Calculated properties

* MgZnAl (Cmcm): r2SCAN+D3(BJ) calculated band gap 0.00 eV
* Y6AlGaSe4 (C2/m): r²SCAN volume 24.9 Å³/atom